Simulation summary

[r2SCAN ΔSCF on HSE06 geometries] Al2O3 film on the As-terminated In0.5Ga0.5As(001) substrate, As atom (bonded to 1 Al at 2.47 Å, 1 As at 2.55 Å, 1 Ga at 2.55 Å and 1 In at 2.75 Å; 2.5 Å from the defect's centre; 1.1 Å into the In0.5Ga0.5As from the interface) at an As dangling bond (backed by one Al, one Ga and one In) (charge +1; 0.9 Å into the In0.5Ga0.5As from the interface) in a stack (remark: atoms' shifts narrowly missed their lab check; one small model of the interface; the alloy is an ordered stand-in; atoms move off their sites; the defect has rebonded away from its first site): E_B(As 3d, with defect) − E_B(As 3d, same atom without defect) = 1.26 eV
[r2SCAN+rVV10//rev-vdW-DF2] MoOBr2 adsorbed on the Mo/N-terminated (001) surface of β-Mo2N (remark: the same calculation in rev-vdW-DF2 missed its lab check on binding energies; some starts fell apart, so it may be short-lived): G_ads (harmonic), 10 Pa, 200 °C = -3.53 eV, G_ads (harmonic), 10 Pa, 300 °C = -3.23 eV, G_ads (harmonic), 10 Pa, 400 °C = -2.93 eV
[rev-vdW-DF2] surface reaction CHCHCO_ads → CCHCO_ads + H_ads on single-crystal Ru(0001): C–H distance in the transition state, breaking bond = 1.62 Å, ν‡ (magnitude of the imaginary frequency, fixed slab) = 821 cm^-1, net Bader charge of the adsorbate at the transition state = -1.03 e, ZPVE correction to the forward barrier height = -0.12 eV
[TASK] an O vacancy near the interface of orthorhombic Hf0.5Zr0.5O2(100) on amorphous SiO2, 4.4 Å into the amorphous SiO2 from interface 1, at a site bonded to 2 Si (remark: one site in one model; not converged with the cell's size; the same calculation in HSE06 missed its lab check): E_t − E_V (+2/0, o-Hf0.5Zr0.5O2) = 3.77 eV
[r2SCAN + T-matrix and Boltzmann transport] diamond (C), substitutional Sb (SbC), charge-neutral, 1 unpaired spin (remark: this method missed its lab check; leaves out scattering by the defect's spin or reorientation; rough, as it's largely extrapolated to long waves; rough, as its electronic state depends on the k-points; the force constants are rough; sensitive to a small gap between the defect's levels): lattice thermal conductivity κ_L (300 K, 1e21 defects/cm³) = 96.8 W/(m·K)
[r2SCAN+rVV10] one Ni adatom on TiN(111) fully covered with NH at the bulk-continuation N sites (remark: an idealized termination): shortest interatomic distance to N at the equilibrium adsorption site (lowest in energy) = 1.87 Å, z_ad − z_top(clean) at the lowest-energy site = -0.40 Å, Bader charge at the most stable site = 0.43 e, unsigned Hirshfeld spin moment of the adatom in its ground-state adsorption site = 0.00 μB
[r2SCAN-D4//ωB97X-D3(BJ)] the gas-phase dissociative electron attachment e⁻ + MeCHO → CH3CO + H⁻, parent molecule: acetaldehyde (remark: not checked against measurements): thermodynamic threshold energy at 0 K = 2.93 eV
[r²SCAN] a-InGaZnO (In:Ga:Zn = 1:1:4) with one O atom replaced by F, n-type limit (E_F at the CBM), ½F2 and ½O2 reservoirs, O site with pre-defect bonds Zn–O 1.87, 1.92, 1.93 Å and In–O 2.24 Å (remark: a learned potential made the glass; not checked against measurements; one site in one model; in a larger cell the conduction band may take its electrons): E_f (q = -1) = 0.58 eV